MnSn4Te2Se3 [No. 8]
functional: GGA-PBEsol
mean atomic volume: 26.8 Å³ per atom

Ga7AlP8 [Pm], neutral P vacancy (site 4 of 6), 32-atom cell, from the pure elements
functional: r2SCAN+rVV10
remark: doubtful: it includes the strain energy of another functional's geometry
ΔE_f: 4.12 eV

Co3Ni2Ag [P-6m2], (11-20) surface, 3.8 Å film
functional: HISS
remark: doubtful: it includes the strain energy of another functional's geometry
surface formation energy: 1.17 J/m²

Ga2Al3AsSb4 [Cm], (010) surface, 6.4 Å film
functional: HSE
EA: 4.66 eV

Rb2Mn3Se4 (rubidium manganese selenide) [No. 72], neutral native Rb interstitial (Rb_{i}), 36-atom host supercell
functional: optB88-vdW
remark: not the ground state
calculated occupied-unoccupied gap: 0.108 eV

NbMo2ReS8 (niobium molybdenum rhenium sulfide) [No. 25], I incorporated on the S sublattice (IS) (next to 1 Mo and 2 Nb), 1 out of 16
functional: rVV10
density of states within about 0.4 eV of the Fermi energy: 0.358 states/eV per atom

TiHf2NbO8 [P1], neutral Hf interstitial, 36-atom cell
functional: GGA-PBEsol
largest displacement of a host atom: 0.815 Å

ScTe (scandium monotelluride) [No. 194], (11-20) face, film 6.1 angstroms in thickness
functional: r²SCAN
avg. NN distance r_NN: 2.793 Å
distance between the top and bottom atomic planes of the slab: 4.400 Å
shortest interatomic distance: 2.742 Å

CaPdMnGe2 (calcium palladium manganese germanide) [No. 119], (100) face, film 8.3 angstroms in thickness
functional: MS0
remark: doubtful: it includes the strain energy of another functional's geometry
surface formation energy: 1.23 J/m²

intermetallic La2AgGa10 [No. 12], Zn incorporated on the Ga sublattice (ZnGa) (site 1 of 4), 1 out of 40
functional: GGA-PBEsol
density of states within about 0.4 eV of the Fermi energy: 0.297 states/eV per atom

Sn4Ge10SiC [No. 1]
functional: GFN1-xTB (tight binding)
G_Hill: 25.41 GPa
Young's modulus (Voigt–Reuss–Hill average): 64.88 GPa
highest Γ-point phonon frequency of the simulation cell: 564.7 cm^-1
alloy formation enthalpy from the Cm parent compounds Sn2Ge5Si and Sn2Ge5C: 9.779 meV per atom
ν_VRH: 0.277
Vickers hardness (empirical model): 3.836 GPa

intermetallic Mg2NiGa3 [No. 63]
functional: PET-OMat-S (machine-learned potential)
remark: without LO-TO splitting
maximum zone-center phonon frequency (no LO-TO splitting): 265 cm^-1

Ti3GaC [R-3m], Pb substituting for Ga, 1 in 7
functional: HSEsol
density of states within about 0.4 eV of the Fermi energy: 0.438 states/eV per atom

CuBiO3 [Pnma], (100) surface, 9.9 Å film
functional: HISS
remark: doubtful: it includes the strain energy of another functional's geometry
surface formation energy: 0.49 J/m²

purple plague (AuAl2) [No. 225]
functional: r²SCAN
density of states within about 0.2 eV of the Fermi energy: 0.294 states/eV per atom
mean Fermi velocity ⟨v_F⟩: 11.25 10⁵ m/s

Ga8PAs7 [No. 42]
functional: r²SCAN
lattice constant a: 7.976 Å
unit-cell edge length b: 15.94 Å
lattice constant c: 11.27 Å